Relaxed structures from a DFT study of interstitial Si near the interface of HfO2/SiO2 on Si(001)

They can include metastable forms and reference structures, such as a clean host or a free molecule. Learned potentials proposed many of the starting structures, and made any amorphous part.

A periodic cell (H4Hf33O130Si123, charge -1, net moment 1 μB), relaxed in HSE06:
290
Lattice="10.8885 0 0 0 10.8885 0 1.0762 -0.3654 37.9438" pbc="T T T"
O 2.847 2.72 0.187
O 8.305 8.115 0.229
Si 4.026 3.842 0.299
Si 9.455 9.259 0.262
Si 1.588 1.72 0.43
Si 1.992 7.04 0.367
Si 4.09 9.384 0.412
Si 7.189 6.969 0.493
Si 7.499 1.787 0.573
Si 9.164 3.561 0.614
Si 0.228 8.131 1.531
Si 2.815 0.041 1.613
Si 8.471 0.006 1.707
Si 5.661 2.766 1.653
Si 3.011 5.453 1.712
Si 5.615 8.186 1.731
Si 8.29 5.374 1.787
Si 0.084 2.749 1.853
Si 4.255 1.365 2.966
Si 9.767 6.781 2.978
Si 1.511 9.516 2.98
Si 7.015 9.562 3.029
Si 1.541 4.149 3.054
Si 6.909 4.093 3.143
Si 4.323 6.795 3.111
Si 9.763 1.281 3.183
Si 8.379 8.149 4.34
Si 5.606 0.01 4.362
Si 2.903 2.724 4.35
Si 8.324 2.692 4.415
Si 0.189 5.474 4.418
Si 2.888 8.175 4.361
Si 5.621 5.453 4.506
Si 0.234 10.816 4.468
Si 9.705 4.075 5.744
Si 1.54 6.832 5.75
Si 4.256 9.527 5.733
Si 6.952 1.35 5.75
Si 1.579 1.354 5.753
Si 4.225 4.069 5.763
Si 7.03 6.819 5.77
Si 9.707 9.48 5.76
Si 2.916 -0.001 7.121
Si 8.332 -0.021 7.068
Si 5.599 2.714 7.096
Si 11.069 2.703 7.088
Si 8.358 5.429 7.123
Si 2.883 5.454 7.087
Si 11.06 8.142 7.123
Si 5.628 8.168 7.094
Si 9.683 1.337 8.43
Si 1.535 4.091 8.428
Si 4.255 6.792 8.447
Si 6.993 9.527 8.444
Si 4.272 1.366 8.476
Si 6.961 4.061 8.451
Si 9.706 6.789 8.487
Si 1.53 9.512 8.457
Si 5.652 0 9.794
Si 11.014 -0.045 9.789
Si 8.304 2.675 9.795
Si 2.902 2.76 9.789
Si 5.605 5.423 9.805
Si 11.07 5.414 9.803
Si 2.904 8.16 9.807
Si 8.328 8.164 9.818
Si 1.507 1.36 11.035
Si 9.666 4.056 11.101
Si 6.945 6.804 11.147
Si 4.306 9.53 11.127
Si 6.981 1.312 11.217
Si 4.266 4.083 11.207
Si 1.527 6.791 11.15
Si 9.658 9.512 11.222
Si 2.921 0.064 12.35
Si 10.986 2.625 12.388
Si 8.341 5.45 12.443
Si 2.904 5.493 12.529
Si 11.048 8.128 12.522
Si 5.627 8.175 12.542
Si 5.627 2.685 12.559
Si 8.267 -0.078 12.651
Si 1.466 4.022 13.636
Si 1.615 9.56 13.668
Si 7.027 4.087 13.823
Si 4.237 1.297 13.873
Si 9.694 1.298 13.897
Si 9.66 6.78 13.885
Si 4.193 6.924 13.934
Si 6.935 9.428 14.102
Si 2.545 2.481 14.979
Si 10.875 5.148 15.014
Si 5.805 5.667 15.041
Si 0.48 0.126 15.069
Si 8.633 2.962 15.152
Si 3.228 8.764 15.163
Si 5.044 10.378 15.174
O 1.508 1.32 15.448
Si 8.127 7.763 15.429
O 9.774 4.056 15.599
O 6.932 6.671 15.699
H 0.772 5.773 16.097
O 4.955 4.911 16.192
O 2.848 3.259 16.348
O 7.986 2.293 16.487
O 11.143 10.237 16.488
H 5.327 -0.088 16.573
O 2.445 8.675 16.626
O 8.809 8.055 16.898
Si 1.241 9.389 17.483
Si 5.109 4.689 17.793
Si 2.432 3.388 17.899
O 9.996 5.95 17.939
Si 7.719 2.79 18.017
O 6.311 3.592 17.998
O 0.911 3.958 18.023
O 11.168 8.273 18.135
Si 9.734 7.528 18.152
O 9.079 3.573 18.444
O 3.65 4.326 18.44
O 2.596 1.948 18.581
Si 10.388 4.53 18.631
O 1.908 10.308 18.628
Si 6.274 6.225 18.901
O 7.427 1.572 18.996
O 5.678 7.697 19.291
Si 2.002 0.784 19.519
O 9.022 7.797 19.6
O 11.381 1.264 19.878
O 6.588 10.259 20.111
O 10.638 4.769 20.188
Si 7.479 0.682 20.342
O 9.066 0.355 20.532
O 2.855 0.615 20.863
Si 6.496 5.108 20.913
Hf 5.959 8.61 20.975
Si 10.373 1.073 21.103
Si 9.182 8.018 21.215
O 7.876 4.4 21.333
O 5.284 4.126 21.431
O 10.352 8.954 21.631
O 7.048 1.403 21.706
O 3.369 5.869 21.692
O 6.35 6.555 21.692
Hf 9.783 4.514 21.902
O 7.782 8.541 21.925
O 10.117 2.471 21.952
O 9.308 6.604 22.058
O 1.66 7.815 22.134
O 4.269 8.359 22.063
O 2.863 3.235 22.2
Si 3.927 4.434 22.225
O 11.023 0.299 22.364
Si 3.098 7.274 22.433
O 5.043 -0.198 22.692
Hf 3.246 1.035 22.77
Hf 0.715 9.278 23.15
O 11.354 4.894 23.191
Hf 7.6 6.7 23.383
O 2.56 10.043 23.392
Hf 6.493 0.977 23.548
O 4.881 2.176 23.712
O 1.639 1.849 23.76
O 3.868 4.695 23.875
O 6.526 5.055 23.914
Hf 10.488 1.586 23.983
O 8.918 4.932 24.01
O 8.462 2.065 24.069
O 3.38 7.264 24.097
Hf 4.516 9.291 24.126
Hf 1.901 3.85 24.187
O 5.932 7.655 24.174
O 11.511 7.864 24.673
Hf 10.482 6.072 24.792
O 8.792 7.505 24.834
O 6.342 10.194 24.816
O 10.668 10.647 24.77
Hf 5.081 5.977 25.038
Hf 7.564 3.658 25.056
O 3.806 0.404 25.156
O 11.039 3.133 25.282
O 1.422 5.533 25.518
O 6.599 1.718 25.585
Hf 4.565 2.284 25.787
O 2.734 3.08 25.942
O 5.636 4.078 26.019
Hf 2.207 7.376 26.023
O 3.742 8.843 26.038
O 6.745 6.321 26.403
O 3.798 6.088 26.559
O 8.649 9.805 26.569
Hf 6.873 -0.185 26.718
O 9.811 6.032 26.662
Hf 8.334 7.623 26.816
Hf 10.57 10.475 26.807
O 1.492 0.826 26.892
O 1.309 9.163 26.903
Hf 3.066 10.525 26.928
O 8.025 3.787 26.968
O 9.967 1.503 27.063
Hf 0.961 2.766 27.166
O 4.73 0.943 27.426
O 6.501 8.903 27.574
Hf 6.535 4.947 27.936
O 1.981 6.951 28.102
O 10.003 7.965 28.071
O 7.301 1.146 28.209
O 10.413 3.94 28.248
Hf 8.899 2.519 28.405
O 2.255 3.832 28.358
O 4.925 3.704 28.516
Hf 3.403 5.514 28.516
O 8.054 6.192 28.609
Hf 9.98 5.886 28.776
O 5.239 6.439 28.891
O 2.815 9.744 28.899
O 10.655 10.365 28.898
Hf 0.866 8.542 28.992
Hf 5.621 1.881 29.223
O 0.947 1.899 29.408
O 7.314 3.466 29.447
Hf 5.78 8.387 29.394
O 5.427 10.53 29.725
O 3.748 1.537 29.948
O 11.1 6.963 30.148
Hf 2.385 3.005 30.219
O 9.289 1.891 30.307
O 2.921 5.145 30.411
O 7.391 8.26 30.382
Hf 10.916 0.514 30.604
Hf 3.618 10.398 30.555
O 9.557 4.661 30.803
O 4.434 8.511 30.928
O 0.943 9.384 30.908
O 5.878 2.5 31.287
Hf 7.946 3.249 31.416
O 1.964 0.861 31.648
O 1.09 3.714 31.693
Si 7.732 8.434 31.944
Si 10.606 4.512 32.004
O 3.532 3.413 32.09
O 7.093 4.934 32.109
Hf 11.18 7.882 32.136
O 9.19 7.871 32.205
O 9.905 0.106 32.306
O 2.416 7.239 32.287
O 7.484 9.972 32.347
Si 4.845 2.615 32.537
Hf 2.534 5.211 32.465
O 11.258 5.833 32.649
O 7.848 1.728 32.678
O 3.242 9.86 32.747
O 6.535 7.606 32.767
Si 8.438 0.262 32.945
O 4.26 1.149 32.942
Si 2.759 0.489 33.029
O 4.755 5.974 32.968
Hf 4.082 7.975 32.965
O 9.813 3.601 33.125
Si 6.4 5.96 33.102
O 5.438 3.328 33.883
O 11.2 8.723 33.948
O 1.927 0.787 34.346
O 2.458 5.219 34.436
O 7.203 5.856 34.522
O 8.284 0.072 34.571
Si 10.005 3.443 34.771
O 3.446 7.635 34.841
O 11.525 2.892 35.135
O 8.817 2.508 35.305
O 9.638 4.908 35.337
O 9.279 7.459 35.273
O 3.495 2.527 35.381
Si 5.118 2.792 35.394
Si 2.468 6.474 35.441
Si 10.772 8.139 35.369
O 6.214 1.578 35.539
Si 1.964 1.953 35.473
Si 8.493 6.063 35.488
Si 7.825 1.247 35.569
O 11.854 7.005 35.757
O 10.798 9.217 36.622
O 5.435 3.787 36.651
O 1.866 1.248 36.931
O 2.877 5.888 36.91
O 7.85 6.005 36.981
O 8.143 0.778 37.076
H 5.809 9.588 37.144
H 10.729 3.617 37.234
O 4.074 7.891 37.907

A periodic cell (H4Hf33O130Si123, charge -2), relaxed in HSE06:
290
Lattice="10.8885 0 0 0 10.8885 0 1.0762 -0.3654 37.9438" pbc="T T T"
O 2.859 2.749 0.202
O 8.32 8.139 0.233
Si 9.473 9.282 0.248
Si 4.042 3.868 0.294
Si 1.604 1.744 0.447
Si 2.014 7.074 0.362
Si 4.109 9.421 0.437
Si 7.204 6.994 0.497
Si 7.514 1.812 0.578
Si 9.181 3.593 0.63
Si 0.251 8.169 1.538
Si 2.837 0.078 1.644
Si 8.502 0.038 1.712
Si 5.683 2.805 1.666
Si 3.037 5.491 1.714
Si 5.641 8.222 1.749
Si 8.309 5.411 1.807
Si 0.107 2.788 1.869
Si 4.28 1.411 2.993
Si 9.79 6.826 2.998
Si 1.529 9.555 3.006
Si 7.043 9.604 3.046
Si 1.568 4.193 3.072
Si 4.344 6.834 3.128
Si 9.786 1.319 3.2
Si 6.927 4.134 3.169
Si 5.641 0.06 4.388
Si 8.354 2.737 4.441
Si 2.933 2.778 4.382
Si 0.22 5.525 4.441
Si 2.917 8.221 4.388
Si 8.41 8.2 4.37
Si 0.262 -0.019 4.499
Si 5.645 5.506 4.537
Si 1.608 1.413 5.791
Si 6.987 1.4 5.786
Si 4.25 4.127 5.808
Si 9.736 4.128 5.774
Si 1.57 6.885 5.783
Si 7.058 6.877 5.806
Si 9.736 9.536 5.798
Si 4.289 9.58 5.762
Si 8.367 0.037 7.119
Si 0.216 2.771 7.135
Si 5.646 2.78 7.134
Si 2.907 5.518 7.141
Si 5.664 8.235 7.14
Si 2.958 0.062 7.156
Si 8.394 5.49 7.159
Si 0.211 8.204 7.162
Si 4.318 1.437 8.51
Si 9.716 1.408 8.48
Si 7.004 4.129 8.504
Si 1.553 4.168 8.499
Si 4.293 6.858 8.495
Si 9.742 6.854 8.526
Si 1.574 9.578 8.497
Si 7.027 9.593 8.51
Si 11.062 0.03 9.827
Si 2.965 2.842 9.825
Si 5.701 0.099 9.858
Si 8.355 2.758 9.864
Si 5.647 5.494 9.861
Si 11.078 5.497 9.889
Si 2.953 8.236 9.859
Si 8.369 8.214 9.875
Si 1.571 1.444 11.056
Si 9.673 4.143 11.224
Si 1.568 6.878 11.21
Si 6.993 6.853 11.225
Si 4.362 9.615 11.177
Si 7.021 1.427 11.301
Si 4.315 4.159 11.278
Si 9.705 9.585 11.254
Si 2.975 0.162 12.387
Si 11.1 2.733 12.429
Si 8.287 5.478 12.624
Si 2.948 5.575 12.588
Si 11.098 8.229 12.579
Si 5.702 8.27 12.586
Si 8.34 0.018 12.679
Si 5.677 2.805 12.688
Si 1.658 9.698 13.713
Si 1.557 4.1 13.756
Si 4.272 1.381 13.937
Si 9.797 1.407 13.877
Si 9.712 6.848 13.914
Si 4.244 7.029 13.948
Si 7.026 9.535 14.141
Si 6.938 4.182 14.158
Si 0.561 0.284 15.135
Si 10.911 5.224 15.074
Si 2.667 2.599 15.153
Si 8.713 2.973 15.208
Si 3.283 8.86 15.159
Si 5.112 10.458 15.203
Si 5.715 5.926 15.364
Si 8.244 7.876 15.46
O 1.576 1.471 15.608
O 9.809 4.126 15.64
O 7.001 6.866 15.723
H 0.804 5.882 16.137
O 8.354 2.013 16.481
O 3.141 3.37 16.491
O 11.185 10.304 16.491
H 5.38 -0.015 16.607
O 4.732 5.885 16.647
O 2.506 8.753 16.614
O 8.983 8.094 16.902
Si 1.317 9.48 17.479
O 6.941 3.719 17.726
O 1.01 4.013 17.947
Si 8.035 2.584 17.983
Si 2.587 3.638 18.007
O 10.126 5.936 17.983
Si 9.873 7.525 18.161
O 11.292 8.333 18.156
Si 4.795 5.79 18.324
O 9.406 3.3 18.5
O 2.032 10.499 18.51
Si 10.514 4.488 18.648
O 3.439 4.863 18.62
Si 6.921 5.147 18.681
O 2.744 2.217 18.771
O 7.462 1.417 18.938
O 4.763 7.261 19.095
Si 2.085 0.925 19.493
O 9.153 7.832 19.579
O 11.418 1.272 19.82
O 6.632 9.897 19.882
Si 7.503 0.352 20.191
O 10.702 4.701 20.218
O 9.133 0.155 20.377
Hf 5.812 8.131 20.538
O 2.877 0.616 20.846
Si 6.476 4.658 20.843
Si 10.383 0.953 20.999
Si 9.081 7.888 21.19
O 6.263 6.236 21.392
O 5.182 3.856 21.488
O 7.064 0.999 21.597
O 7.79 4.129 21.651
O 3.332 5.75 21.672
O 7.58 8.246 21.745
O 10.061 2.32 21.88
Hf 9.748 4.374 21.872
O 9.241 6.43 21.949
O 4.316 8.226 21.907
O 10.108 8.835 21.884
O 1.651 7.789 22.009
O 2.742 3.161 22.24
Si 3.856 4.317 22.239
O 11.065 0.194 22.262
Si 3.078 7.201 22.324
O 4.937 10.657 22.689
Hf 3.203 0.963 22.767
Hf 0.693 9.192 23.12
O 11.279 4.784 23.177
Hf 7.494 6.519 23.193
O 2.56 9.94 23.363
Hf 6.455 0.861 23.466
O 4.872 2.115 23.679
O 1.579 1.746 23.779
Hf 10.447 1.482 23.899
O 3.793 4.604 23.889
O 6.437 4.938 23.886
O 8.411 1.954 24.012
O 8.866 4.813 24.003
O 3.328 7.204 23.995
O 5.879 7.511 24.043
Hf 4.505 9.18 24.013
Hf 1.828 3.758 24.188
O 11.457 7.78 24.623
Hf 10.401 5.995 24.727
O 8.668 7.357 24.717
O 10.63 10.566 24.724
O 6.297 10.101 24.755
Hf 7.517 3.555 24.994
Hf 5.032 5.9 25.001
O 3.735 0.379 25.131
O 10.969 3.018 25.264
O 6.556 1.623 25.549
O 1.344 5.463 25.486
Hf 4.524 2.219 25.737
O 2.679 3.003 25.943
O 3.699 8.772 25.943
O 5.592 4.01 26.017
Hf 2.155 7.305 25.961
O 6.655 6.285 26.385
O 3.733 6.022 26.516
O 8.595 9.724 26.497
O 9.737 5.979 26.603
Hf 6.827 -0.238 26.66
Hf 8.274 7.543 26.705
O 1.271 9.093 26.849
Hf 10.519 10.395 26.764
O 1.438 0.744 26.884
O 7.968 3.717 26.921
Hf 3.03 10.453 26.857
O 9.914 1.414 27.062
Hf 0.91 2.685 27.14
O 4.686 0.882 27.397
O 6.429 8.869 27.541
Hf 6.48 4.881 27.893
O 9.969 7.913 27.994
O 1.918 6.884 28.055
O 7.249 1.077 28.18
O 10.354 3.886 28.213
O 2.192 3.786 28.343
Hf 8.84 2.464 28.36
O 4.868 3.656 28.519
Hf 3.352 5.462 28.48
O 8.009 6.129 28.565
Hf 9.933 5.848 28.709
O 2.788 9.665 28.846
O 5.185 6.395 28.86
Hf 0.829 8.486 28.94
O 10.616 10.3 28.871
Hf 5.567 1.808 29.192
O 0.913 1.847 29.402
O 7.265 3.41 29.417
Hf 5.738 8.343 29.358
O 5.367 10.484 29.716
O 3.696 1.48 29.935
O 11.036 6.932 30.112
Hf 2.353 2.967 30.197
O 9.242 1.832 30.272
O 2.875 5.115 30.39
O 7.351 8.243 30.36
Hf 3.542 10.337 30.516
Hf 10.873 0.466 30.567
O 9.523 4.595 30.802
O 4.393 8.463 30.906
O 0.951 9.339 30.868
O 5.848 2.443 31.273
Hf 7.908 3.204 31.374
O 1.926 0.817 31.649
O 1.07 3.672 31.685
Si 7.707 8.412 31.919
Si 10.583 4.467 31.994
O 3.517 3.388 32.071
O 7.075 4.889 32.109
Hf 11.159 7.846 32.096
O 9.168 7.855 32.176
O 9.884 0.063 32.29
O 2.393 7.202 32.273
Hf 2.51 5.176 32.446
O 7.461 9.944 32.354
Si 4.822 2.581 32.525
O 11.236 5.801 32.617
O 7.842 1.705 32.671
O 6.522 7.573 32.748
O 3.223 9.829 32.737
Si 8.422 0.236 32.938
Hf 4.066 7.944 32.933
Si 2.735 0.456 33.021
O 4.228 1.13 32.961
O 4.745 5.944 32.967
O 9.823 3.572 33.145
Si 6.391 5.929 33.094
O 5.423 3.298 33.87
O 11.188 8.688 33.918
O 1.922 0.764 34.356
O 2.441 5.21 34.429
O 7.202 5.84 34.519
O 8.278 0.063 34.573
Si 10.009 3.431 34.782
O 3.436 7.63 34.823
O 11.526 2.874 35.161
O 8.821 2.498 35.32
O 9.275 7.449 35.27
O 3.495 2.513 35.394
Si 5.116 2.78 35.388
O 9.634 4.896 35.351
Si 2.464 6.47 35.427
Si 10.77 8.128 35.351
O 6.216 1.571 35.549
Si 1.966 1.931 35.48
Si 8.489 6.054 35.487
Si 7.827 1.239 35.574
O 11.849 6.998 35.757
O 5.44 3.787 36.639
O 10.803 9.217 36.6
O 2.893 5.919 36.908
O 1.881 1.24 36.951
O 7.856 6.021 36.99
O 8.148 0.786 37.09
H 5.83 9.637 37.176
H 10.751 3.657 37.253
O 4.098 7.929 37.913

A periodic cell (H4Hf33O130Si122), relaxed in r2SCAN:
289
Lattice="10.8885 0 0 0 10.8885 0 1.0762 -0.3654 37.9438" pbc="T T T"
O 2.821 2.758 0.149
O 8.28 8.145 0.187
Si 9.447 9.278 0.231
Si 4.017 3.866 0.268
Si 1.988 7.061 0.347
Si 1.569 1.747 0.411
Si 4.074 9.414 0.418
Si 7.496 1.812 0.544
Si 7.181 6.983 0.473
Si 9.161 3.604 0.593
Si 0.221 8.163 1.527
Si 2.801 0.078 1.624
Si 5.656 2.797 1.64
Si 8.471 0.041 1.701
Si 3.012 5.487 1.708
Si 5.609 8.213 1.732
Si 0.076 2.789 1.849
Si 8.286 5.41 1.794
Si 4.244 1.413 2.982
Si 9.755 6.829 2.998
Si 1.493 9.559 3.001
Si 7.006 9.606 3.039
Si 1.533 4.194 3.068
Si 4.31 6.838 3.131
Si 9.748 1.331 3.199
Si 6.895 4.135 3.154
Si 5.602 0.065 4.391
Si 2.9 2.78 4.386
Si 0.185 5.531 4.448
Si 2.879 8.229 4.397
Si 8.374 8.207 4.375
Si 0.224 -0.013 4.503
Si 8.312 2.749 4.454
Si 5.616 5.503 4.54
Si 1.571 1.42 5.805
Si 6.936 1.413 5.805
Si 4.217 4.128 5.821
Si 9.694 4.144 5.794
Si 1.527 6.895 5.803
Si 7.022 6.883 5.817
Si 9.696 9.545 5.814
Si 4.247 9.592 5.78
Si 8.324 0.053 7.135
Si 2.914 0.072 7.191
Si 5.588 2.778 7.18
Si 11.065 2.784 7.153
Si 2.875 5.525 7.155
Si 8.356 5.509 7.196
Si 5.627 8.244 7.157
Si 11.055 8.215 7.197
Si 9.675 1.422 8.504
Si 6.955 4.143 8.534
Si 1.52 4.178 8.519
Si 4.25 6.873 8.517
Si 1.524 9.596 8.543
Si 6.98 9.616 8.53
Si 4.252 1.44 8.586
Si 9.699 6.877 8.588
Si 5.651 0.083 9.921
Si 11.011 0.06 9.882
Si 2.872 2.849 9.907
Si 8.311 2.77 9.889
Si 5.593 5.511 9.896
Si 11.07 5.509 9.927
Si 2.913 8.246 9.897
Si 8.321 8.274 9.925
Si 1.463 1.468 11.188
Si 9.661 4.14 11.236
Si 6.926 6.905 11.243
Si 6.988 1.43 11.336
Si 4.248 4.183 11.322
Si 1.55 6.897 11.272
Si 4.298 9.604 11.261
Si 9.655 9.646 11.337
Si 2.918 0.175 12.467
Si 8.318 5.559 12.544
Si 10.948 2.732 12.606
Si 11.077 8.276 12.617
Si 5.617 2.8 12.685
Si 2.905 5.584 12.691
Si 5.62 8.236 12.7
Si 8.289 0.084 12.806
Si 1.469 4.121 13.835
Si 1.595 9.73 13.819
Si 9.688 6.897 13.924
Si 4.23 1.406 14.003
Si 6.971 4.252 13.963
Si 9.618 1.474 14.207
Si 4.194 6.983 14.158
Si 6.943 9.566 14.196
Si 10.861 5.303 15.147
Si 2.61 2.624 15.195
Si 0.502 0.32 15.27
Si 5.875 5.819 15.332
Si 3.214 8.865 15.28
Si 5.043 10.481 15.302
Si 8.501 3.242 15.426
Si 8.219 7.936 15.449
O 1.548 1.496 15.732
O 9.733 4.267 15.814
O 7.036 6.867 15.809
H 0.767 5.992 16.188
O 3.115 3.421 16.525
O 11.159 10.346 16.643
H 5.329 0.017 16.703
O 2.433 8.713 16.743
O 7.62 2.979 16.82
O 5.415 5.162 16.76
O 8.975 8.175 16.897
Si 1.284 9.498 17.606
O 10.087 6.021 18.04
Si 2.646 3.595 18.066
O 1.088 4.108 18.085
Si 9.808 7.612 18.175
Si 5.185 5.343 18.328
O 11.207 8.412 18.337
Si 7.746 3.102 18.429
O 2.064 10.467 18.633
O 9.264 3.603 18.677
O 3.764 4.64 18.696
Si 10.569 4.63 18.737
O 2.78 2.173 18.803
O 5.406 6.821 18.924
O 7.258 1.746 19.135
O 6.529 4.352 19.056
O 8.887 7.79 19.527
Si 2.111 0.912 19.581
O 11.444 1.321 19.84
O 6.661 9.987 19.841
Si 7.458 0.486 20.231
O 9.097 0.323 20.268
O 10.846 4.854 20.288
Hf 6.018 8.11 20.42
Si 6.576 4.595 20.83
O 2.888 0.619 20.939
Si 10.372 1.006 20.991
Si 9.085 7.888 21.144
O 7.956 3.95 21.22
O 6.543 6.17 21.175
O 5.23 3.882 21.351
O 3.404 5.748 21.534
O 7.078 1.013 21.687
O 4.456 8.164 21.658
O 10.219 8.811 21.663
O 7.602 8.303 21.767
O 10.122 2.371 21.897
Hf 9.845 4.4 21.887
O 9.23 6.435 21.903
O 1.764 7.855 21.864
O 10.978 0.18 22.249
O 2.82 3.14 22.195
Si 3.894 4.328 22.162
Si 3.174 7.22 22.176
O 4.975 10.65 22.705
Hf 3.282 1 22.855
Hf 0.747 9.184 23.026
O 11.375 4.817 23.152
Hf 7.574 6.612 23.244
O 2.587 9.936 23.375
Hf 6.471 0.851 23.562
O 1.587 1.748 23.744
O 4.96 2.158 23.735
O 6.499 4.974 23.69
O 3.833 4.654 23.787
O 3.409 7.236 23.849
Hf 10.465 1.476 23.919
O 8.911 4.812 23.905
O 8.419 1.96 23.987
O 5.922 7.544 23.975
Hf 4.542 9.18 23.998
Hf 1.901 3.748 24.174
O 11.511 7.739 24.5
Hf 10.453 5.962 24.739
O 8.752 7.368 24.71
O 10.663 10.538 24.686
O 6.294 10.062 24.801
Hf 7.529 3.56 24.918
Hf 5.07 5.898 24.91
O 3.75 0.453 25.137
O 11.009 3.064 25.234
O 1.412 5.458 25.475
O 6.61 1.592 25.624
O 5.646 4.044 25.821
O 2.745 3.006 25.906
Hf 2.183 7.315 25.886
O 3.73 8.754 25.89
Hf 4.617 2.22 25.965
O 6.725 6.223 26.268
O 3.781 6.034 26.437
O 8.621 9.682 26.485
O 9.797 5.957 26.598
Hf 8.3 7.527 26.736
Hf 10.524 10.39 26.729
Hf 6.814 10.577 26.714
O 1.471 0.739 26.846
O 8.019 3.685 26.837
O 1.26 9.059 26.785
Hf 3.038 10.416 26.821
O 9.944 1.421 26.978
Hf 0.953 2.677 27.116
O 4.803 0.608 27.401
O 6.493 8.731 27.54
Hf 6.5 4.791 27.777
O 1.926 6.897 27.992
O 9.942 7.879 28.033
O 5.032 3.215 28.058
O 7.363 0.969 28.211
O 10.403 3.87 28.185
Hf 8.882 2.439 28.327
O 2.297 3.743 28.296
Hf 3.281 5.501 28.417
O 7.992 6.08 28.496
Hf 9.926 5.806 28.741
O 5.199 6.217 28.788
O 2.774 9.633 28.802
O 10.624 10.297 28.832
Hf 11.702 8.477 28.928
Hf 5.666 1.649 29.21
O 0.946 1.83 29.33
Hf 5.76 8.197 29.349
O 7.284 3.389 29.358
O 5.429 10.371 29.724
O 3.743 1.416 29.87
O 11.095 6.887 30.084
O 9.297 1.855 30.239
Hf 2.391 2.909 30.175
O 2.965 5.061 30.335
O 7.36 8.111 30.354
Hf 10.903 0.457 30.545
Hf 3.572 10.267 30.472
O 9.53 4.633 30.721
O 4.368 8.351 30.827
O 0.944 9.323 30.843
O 5.844 2.462 31.213
Hf 7.922 3.206 31.342
O 1.952 0.817 31.59
O 1.068 3.67 31.598
Si 10.583 4.468 31.927
Si 7.714 8.355 31.912
O 3.501 3.33 32.057
O 7.082 4.886 32.059
Hf 11.175 7.828 32.1
O 9.889 0.055 32.246
O 2.395 7.169 32.238
O 9.181 7.801 32.162
O 7.477 9.906 32.279
Hf 2.52 5.145 32.42
Si 4.838 2.558 32.499
O 7.816 1.669 32.583
O 11.239 5.778 32.596
O 6.507 7.55 32.748
O 3.236 9.797 32.657
Si 8.415 0.21 32.888
O 4.272 1.085 32.905
O 4.732 5.899 32.92
Hf 4.069 7.906 32.917
Si 2.764 0.435 32.97
O 9.784 3.554 33.042
Si 6.381 5.893 33.075
O 5.44 3.291 33.831
O 11.192 8.686 33.896
O 1.943 0.732 34.301
O 2.442 5.175 34.391
O 8.254 0.045 34.518
O 7.188 5.794 34.494
Si 9.99 3.41 34.699
O 3.424 7.592 34.781
O 11.51 2.846 35.055
O 8.789 2.487 35.227
O 9.258 7.437 35.224
O 3.485 2.508 35.326
O 9.64 4.883 35.264
Si 10.754 8.114 35.331
Si 1.957 1.917 35.422
Si 5.109 2.776 35.358
Si 2.446 6.434 35.406
Si 7.811 1.223 35.532
O 6.199 1.554 35.512
Si 8.487 6.029 35.454
O 11.828 6.963 35.706
O 5.425 3.787 36.606
O 10.796 9.201 36.576
O 1.851 1.25 36.901
O 2.874 5.894 36.887
O 8.157 0.782 37.043
O 7.867 5.982 36.961
H 10.732 3.665 37.212
H 5.8 9.634 37.159
O 4.066 7.92 37.875
